{"compound": "amorphous SiO2 with 4.1 OH/nm²", "system": "reaction O-H* + SiH2(NHtBu)2 → O-SiH2(NHtBu)* + tBuNH2 (first ligand exchange), lateral cell area of 1.45 nm²", "method": "r2SCAN+rVV10", "remark": "one patch of a glass that a learned potential made", "length of the newly formed Si-O bond in the product [Å]": 1.67}